Calculated properties

| compound | symmetry | case | theory | remark | result |
|---|---|---|---|---|---|
| anatase TiO2 | I41/amd | -1% uniaxial strain along [001] | GFN1-xTB (tight binding) | - | elastic strain energy 0.221 meV per atom; uniaxial stress (+ tensile, − compressive) -0.699 GPa |
| orthorhombic calcium bromide | - | (100)-plane biaxial strain: -1.2% | MACE-MPA-0 (machine-learned potential) | doubtful | elastic strain energy 0.786 meV per atom; mean biaxial stress (tension positive) -0.268 GPa |
| MnFe5 | P2/m | +1% biaxial strain in (010), no Poisson relaxation | MEAM (force field) | - | elastic strain energy 2.815 meV per atom; mean biaxial stress (tension positive) 3.731 GPa |
| O3-NaScO2 | - | +4.5% biaxial strain in (0001), no Poisson relaxation | PBEsol | - | elastic strain energy 44.96 meV per atom; mean biaxial stress (tension positive) 12.88 GPa |
| α-NaAlO2 | R-3m | -2.4% biaxial strain in the (0001) plane | PBE+D3 | - | elastic strain energy 14.53 meV per atom; mean biaxial stress (tension positive) -10.74 GPa |
| Ti3NbC4 | P-43m | uniaxial [110] strain of -1% | GFN1-xTB (tight binding) | - | elastic strain energy 0.303 meV per atom; uniaxial stress (+ tensile, − compressive) -0.882 GPa |
| ordered W0.5Mo0.5Se2 | Pmma | +2% biaxial strain in (100), no Poisson relaxation | MACE-MPA-0+D3(BJ) (machine-learned potential) | - | elastic strain energy 12.13 meV per atom; mean biaxial stress (tension positive) 4.536 GPa |
| ordered Mg0.5Zn0.5O | Pmc21 | uniaxial [100] strain of +0.8% | rigid-ion Morse (force field) | - | elastic strain energy 0.205 meV per atom; uniaxial stress (+ tensile, − compressive) 0.697 GPa |
| ordered W0.75Mo0.25S2 | P-6m2 | +3.6% shear deformation between [0001] and [11-20] | GFN1-xTB (tight binding) | doubtful: it relaxed to a cell whose proportions differ from the given one's by over 8% | elastic strain energy 0.697 meV per atom; τ_shear 0.341 GPa |
| 4H-germanium | - | +2% biaxial strain in (0001), no Poisson relaxation | r2SCAN | - | elastic strain energy 10.88 meV per atom; mean biaxial stress (tension positive) 3.295 GPa |
| Sn9Si7 | Cm | +3.6% biaxial strain in the (001) plane | MACE-MPA-0+D3(BJ) (machine-learned potential) | - | elastic strain energy 14.87 meV per atom; mean biaxial stress (tension positive) 2.322 GPa |
| Mg2Zn3O5 | Cm | +1.2% biaxial strain in the (001) plane | r2SCAN | - | elastic strain energy 1.529 meV per atom; mean biaxial stress (tension positive) 1.745 GPa |
| polydymite (trinickel tetrasulfide) | - | uniaxial [111] strain of +1.5% | PET-OMat-S (machine-learned potential) | - | elastic strain energy 1.157 meV per atom; uniaxial stress (+ tensile, − compressive) 1.831 GPa |
| rock salt sodium iodide | - | (110)-plane biaxial strain: +1.6% | PW91 | - | elastic strain energy 1.457 meV per atom; mean biaxial stress (tension positive) 0.422 GPa |
| AgIn5S8 | F-43m | +2% biaxial strain in the (001) plane, other dimensions held | PW91 | - | elastic strain energy 7.333 meV per atom; mean biaxial stress (tension positive) 2.279 GPa |
| beta-bismuth trifluoride | - | -4.5% biaxial strain in (001), no Poisson relaxation | PBE | - | elastic strain energy 44.59 meV per atom; mean biaxial stress (tension positive) -11.23 GPa |
| SrCaGaTaO6 | I-4 | +3.6% biaxial strain in the (001) plane | MACE-MPA-0 (machine-learned potential) | - | elastic strain energy 20.59 meV per atom; mean biaxial stress (tension positive) 6.978 GPa |
| Ag2Cu2Al | R3m | +3.6% [0001] uniaxial strain, lateral dimensions fixed | PET-MAD-S 1.6 (machine-learned potential) | - | elastic strain energy 9.627 meV per atom; uniaxial stress (+ tensile, − compressive) 5.595 GPa |
| Na2PO8Cl | P3 | +3% uniaxial strain along [0001], other dimensions held | PBEsol | - | elastic strain energy 1.138 meV per atom; uniaxial stress (+ tensile, − compressive) 0.575 GPa |
| ordered Sr0.5Ca1.5ZnN2 | Amm2 | (001)-plane biaxial strain: -0.75% | PBEsol | - | elastic strain energy 1.043 meV per atom; mean biaxial stress (tension positive) -1.263 GPa |
| ordered Sr0.5Ca0.5CO3 | Pmc21 | (001)-plane biaxial strain: +0.75% | r2SCAN | - | elastic strain energy 0.318 meV per atom; mean biaxial stress (tension positive) 0.789 GPa |
| Rb2NiTe2 | Immm | +1.5% shear deformation between [100] and [010] | LDA | - | elastic strain energy 0.445 meV per atom; τ_shear 0.302 GPa |
| Na3Li2F5 | R-3m | +4.5% uniaxial strain along [0001] | PBEsol | - | elastic strain energy 5.865 meV per atom; uniaxial stress (+ tensile, − compressive) 4.423 GPa |
| tetragonal strontium carbide | I4/mmm | uniaxial [110] strain of +3% | PBEsol+D4 | - | elastic strain energy 4.698 meV per atom; uniaxial stress (+ tensile, − compressive) 2.604 GPa |